Simulation summary

DFT (LDA) gives IrMoO5 in Amm2 (at p = 4 GPa) a N(E) within ~0.2 eV of EF of 0.269 states/eV per atom.

optB86b-vdW gives Ce2AsCl2I in P4mm a N(E) within ~0.2 eV of EF of 2.444 states/eV per atom, a DOS spin polarization near EF of 96.13 % and a highest spin moment of any atom of 0.996 μ_B.

rev-vdW-DF2 predicts that ReSTe in P6_3mc has a N(E) within ~0.2 eV of EF of 0.810 states/eV per atom, a Hill shear modulus of 27.35 GPa, a polycrystalline Young's modulus (Hill) of 69.35 GPa, a stiffness matrix element C11 of 127.6 GPa, a stiffness matrix element C12 of 27.14 GPa and a stiffness matrix element C13 of 29.50 GPa.

DFT-HSE06 predicts that TiTa5Ge3 in R3 (+1.6% biaxial strain in (0001), no Poisson relaxation) has a N(E) within ~0.2 eV of EF of 0.343 states/eV per atom, an energy difference ΔE with respect to the unstrained lattice of 9.315 meV atom⁻¹ and a mean in-plane normal stress in the tension-positive convention of 4.951 GPa.

optB88-vdW predicts that V2CoNiSi2 in P-4m2 (+1% biaxial strain in (001), no Poisson relaxation) has a N(E) within ~0.2 eV of EF of 1.072 states/eV per atom and a highest spin moment of any atom of 0.340 μ_B.

BEEF-vdW predicts that HNiSe2 in Pmn2_1 (in the unit cell of HNiS2) has a N(E) within ~0.2 eV of EF of 0.323 states/eV per atom.

DFT-r2SCAN gives Cu7AgIn in Imm2 a N(E) within ~0.2 eV of EF of 0.286 states/eV per atom.

vdW-DF-cx predicts that ordered Ga1.5Al0.5NAs in Pm (ε_biax = -1% in the (001) plane) has a N(E) within ~0.2 eV of EF of 0.038 states/eV per atom.

v2-sregTM predicts that TiMo2Se6 in P3m1 (+5.4% shear strain between [1-100] and [11-20]) (remark: doubtful: the average over energy may be far from the value at the Fermi level itself, and can even change the other way) has a N(E) within ~0.2 eV of EF of 0.153 states/eV per atom.

vdW-DF-C09 predicts that V2Se3 in C2/m (remark: doubtful: the average over energy may be far from the value at the Fermi level itself, and can even change the other way) has a N(E) within ~0.2 eV of EF of 0.419 states/eV per atom.

vdW-DF2 predicts that CaFeIrGe2 in I-4m2 (ε_biax = +1.5% in the (100) plane) has a N(E) within ~0.2 eV of EF of 0.847 states/eV per atom, a DOS spin polarization near EF of -52.66 % and a highest spin moment of any atom of 1.764 μ_B.

LAK gives HfVS4 in C2/m a N(E) within ~0.2 eV of EF of 0.288 states/eV per atom, a DOS spin polarization near EF of 95.65 % and a highest spin moment of any atom of 1.205 μ_B.